crystal, symmetry, system, method, remark, highest optical phonon frequency at Γ [1/cm]
Ge4Pd4Pt3, P3m1, -, PET-OMat-S (machine-learned potential), without LO-TO splitting, 230
pseudobrookite-type O5Sc2Ti, -, -, rigid-ion Morse (force field), without LO-TO splitting, 871
GePb5Sn2, Imm2, -, PBEsol, without LO-TO splitting, 170
LuNi2, Fd-3m, on the lattice of ScNi2, HSE06, without LO-TO splitting, 339
In4SiC4, P63mc, -, SevenNet-l3i5 (machine-learned potential), without LO-TO splitting, 736
Co2Ga2IrNi3, P-4m2, -, LDA, without LO-TO splitting, 280
Mo13Nb3, Amm2, -, PBEsol, without LO-TO splitting, 279
LaTa2Sn2, I4/mmm, -, PET-OMAD-S (machine-learned potential), without LO-TO splitting, 197